DFT (r2SCAN) predicts that triclinic Ca2ZrTiGe2O10 in P-1 (for T = 300 K) has an upper cut-off frequency enclosing 50% of the integrated spectral thermal conductivity κ(ω) for 100 nm grains of 96 1/cm and an upper cut-off frequency enclosing 90% of the integrated spectral thermal conductivity κ(ω) for 100 nm grains of 418 1/cm.